Calculated properties

We ran PBE0-D3(BJ)//ωB97X-D3(BJ) on the gas-phase dissociative electron attachment e⁻ + 1-C6H12 → nPr + allyl⁻ (parent molecule: 1-hexene, allyl: allyl radical) (remark: not checked against measurements) and found that its thermochemical threshold energy at 0 K is 2.56 eV.
We ran CCSD(T)//ωB97X-D3(BJ) on the electron-attachment-induced cleavage of vapor-phase CBr₃I into neutral CBr₃ and the atomic iodine anion (remark: not checked against measurements) and found that its thermochemical threshold energy at 0 K is -1.29 eV.
We ran CCSD(T)//ωB97X-D3(BJ) on F⁺ fragment ion production via e⁻ + VO₂F → VO₂ + F⁺ + 2e⁻ in the gas phase (remark: not checked against measurements; some of this molecule's thresholds have a large triples correction) and found that its thermochemical threshold energy at 0 K is 23.26 eV.
When electron-impact ion-pair formation from gas-phase MoF₃ giving MoF₂⁺ and F⁻ is calculated with PBE0-D3(BJ)//ωB97X-D3(BJ) (remark: not checked against measurements), the thermochemical threshold energy at 0 K is 10.89 eV.
We ran B2GP-PLYP-D3(BJ)//ωB97X-D3(BJ) on the gas-phase electron-impact reaction e + CF₃SF₅ → SF₄CF₃⁺ + F + 2e with the cation as loosely bound fragments (parent molecule: trifluoromethylsulfur pentafluoride) (remark: not checked against measurements) and found that its thermochemical threshold energy at 0 K is 10.85 eV.
We ran r²SCAN-D4//ωB97X-D3(BJ) on the gas-phase dissociative ionization e⁻ + MgCl(OEt) → Mg(OEt) + Cl⁺ + 2 e⁻ (remark: not checked against measurements) and found that its thermochemical threshold energy at 0 K is 17.75 eV.
When the gas-phase dissociative electron attachment e⁻ + IrCl3(NH2) → IrCl2(NH2)⁻ + Cl is calculated with CCSD(T)//ωB97X-D3(BJ) (remark: not checked against measurements), the thermochemical threshold energy at 0 K is -0.02 eV.
When the gas-phase dissociative ionization e⁻ + ZnMe(SiH3) → ZnMe + SiH3⁺ + 2 e⁻ is calculated with CCSD(T)//ωB97X-D3(BJ) (remark: not checked against measurements), the thermochemical threshold energy at 0 K is 11.12 eV.
When the gas-phase dissociative ionization e⁻ + GeMe(NH2) → Ge(NH2)⁺ + CH3 + 2 e⁻ is calculated with r²SCAN-D4//ωB97X-D3(BJ) (remark: not checked against measurements), the thermochemical threshold energy at 0 K is 9.52 eV.
We ran PBE0-D3(BJ)//ωB97X-D3(BJ) on the electron-attachment-induced cleavage of vapor-phase SiCl₂(NiPr₂) into neutral SiCl(NiPr₂) and the atomic chlorine anion (remark: not checked against measurements) and found that its thermochemical threshold energy at 0 K is -0.65 eV.
We ran ωB97M-V//ωB97X-D3(BJ) on Br⁺ fragment ion production via e⁻ + RhBr(CO)₃ → Rh(CO)₃ + Br⁺ + 2e⁻ in the gas phase (remark: not checked against measurements) and found that its thermochemical threshold energy at 0 K is 14.88 eV.
We ran r²SCAN-D4//ωB97X-D3(BJ) on the electron-attachment-induced cleavage of vapor-phase Si(O)H into neutral SiO and the atomic hydrogen anion (remark: not checked against measurements) and found that its thermochemical threshold energy at 0 K is 0.51 eV.
When electron-attachment-induced fragmentation of gaseous Rh(OAc) into OAc⁻ and a neutral rhodium atom is calculated with CCSD(T)//ωB97X-D3(BJ) (remark: not checked against measurements; a ground state's spin is unsure; an atom's spin-orbit lowering may be too small), the thermochemical threshold energy at 0 K is 0.41 eV.
When electron-impact cracking of SiH(OH) gas to Si(OH)⁺ + H + 2e⁻ is calculated with PBE0-D3(BJ)//ωB97X-D3(BJ) (remark: not checked against measurements), the thermochemical threshold energy at 0 K is 9.75 eV.
We ran B2GP-PLYP-D3(BJ)//ωB97X-D3(BJ) on the gas-phase dissociative electron attachment e⁻ + GaMe2Br → GaMeBr + CH3⁻ (remark: not checked against measurements) and found that its thermochemical threshold energy at 0 K is 3.17 eV.
When the gas-phase dissociative ionization e⁻ + SnF2Cl2 → SnFCl2 + F⁺ + 2 e⁻ is calculated with r²SCAN-D4//ωB97X-D3(BJ) (remark: not checked against measurements), the thermochemical threshold energy at 0 K is 22.04 eV.
We ran PBE0-D3(BJ)//ωB97X-D3(BJ) on electron-impact ion-pair formation from gas-phase MoF₄Cl giving MoF₃Cl⁺ and F⁻ (remark: not checked against measurements) and found that its thermochemical threshold energy at 0 K is 9.85 eV.
We ran PBE0-D3(BJ)//ωB97X-D3(BJ) on the gas-phase dissociative ionization e⁻ + BMe2(NH2) → BMe2 + NH2⁺ + 2 e⁻ (remark: not checked against measurements) and found that its thermochemical threshold energy at 0 K is 16.76 eV.
When electron-impact cracking of GeFCl gas to GeCl⁺ + F + 2e⁻ is calculated with B2GP-PLYP-D3(BJ)//ωB97X-D3(BJ) (remark: not checked against measurements), the thermochemical threshold energy at 0 K is 12.76 eV.
We ran CCSD(T)//ωB97X-D3(BJ) on I⁺ fragment ion production via e⁻ + CHI₃ → CHI₂ + I⁺ + 2e⁻ in the gas phase and found that its thermochemical threshold energy at 0 K is 12.11 eV.
We ran r²SCAN-D4//ωB97X-D3(BJ) on the gas-phase ion-pair formation e⁻ + Si(OMe)3 → Si(OMe)2⁺ + OCH3⁻ + e⁻ (remark: not checked against measurements) and found that its thermochemical threshold energy at 0 K is 9.77 eV.
When CH₂Cl⁻ formation by electron attachment to gas-phase CH₃Cl with loss of a neutral hydrogen atom is calculated with PBE0-D3(BJ)//ωB97X-D3(BJ) (remark: not checked against measurements), the thermochemical threshold energy at 0 K is 3.56 eV.
When electron-impact ion-pair formation from gas-phase GeF(NH₂)₂ giving Ge(NH₂)₂⁺ and F⁻ is calculated with B2GP-PLYP-D3(BJ)//ωB97X-D3(BJ) (remark: not checked against measurements), the thermochemical threshold energy at 0 K is 8.55 eV.
We ran B2GP-PLYP-D3(BJ)//ωB97X-D3(BJ) on the gas-phase dissociative ionization e⁻ + AlMe(OSiMe3) → Al(OSiMe3)⁺ + CH3 + 2 e⁻ (remark: not checked against measurements) and found that its thermochemical threshold energy at 0 K is 9.79 eV.
We ran B2GP-PLYP-D3(BJ)//ωB97X-D3(BJ) on electron-impact ion-pair formation from gas-phase MoO₂Cl(OH) giving MoO₂(OH)⁺ and Cl⁻ (remark: not checked against measurements) and found that its thermochemical threshold energy at 0 K is 9.60 eV.
When the gas-phase dissociative electron attachment e⁻ + ZnH(NEtMe) → Zn(NEtMe) + H⁻ is calculated with r²SCAN-D4//ωB97X-D3(BJ) (remark: not checked against measurements), the thermochemical threshold energy at 0 K is 2.75 eV.
We ran CCSD(T)//ωB97X-D3(BJ) on the H-loss channel giving HCNH⁻ in DEA to gaseous CH₂=NH (parent molecule: methanimine) (remark: not checked against measurements) and found that its thermochemical threshold energy at 0 K is 3.67 eV.
When FeF(CO)₂⁻ formation by electron attachment to gas-phase FeF₂(CO)₂ with loss of a neutral fluorine atom is calculated with ωB97M-V//ωB97X-D3(BJ) (remark: not checked against measurements; spin-contaminated), the thermochemical threshold energy at 0 K is 3.06 eV.
We ran ωB97M-V//ωB97X-D3(BJ) on dissociative electron attachment to gas-phase Rh(CO)(PF₃) forming PF₃⁻ and Rh(CO) (remark: not checked against measurements) and found that its thermochemical threshold energy at 0 K is 1.69 eV.
We ran B2GP-PLYP-D3(BJ)//ωB97X-D3(BJ) on the gas-phase dissociative electron attachment e⁻ + Si(OH)(OEt) → Si(OEt)⁻ + OH (remark: not checked against measurements) and found that its thermochemical threshold energy at 0 K is 4.91 eV.
We ran PBE0-D3(BJ)//ωB97X-D3(BJ) on the gas-phase dissociative ionization e⁻ + HfF3(NH3) → HfF2(NH3) + F⁺ + 2 e⁻ (remark: not checked against measurements; the spin-orbit correction may lower a closed shell slightly too much) and found that its thermochemical threshold energy at 0 K is 24.13 eV.
We ran r²SCAN-D4//ωB97X-D3(BJ) on the gas-phase dissociative electron attachment e⁻ + Mo(acac)2 → Mo(acac)⁻ + acac (acac: acetylacetonato) (remark: not checked against measurements; a ground state's spin is unsure) and found that its thermochemical threshold energy at 0 K is 4.47 eV.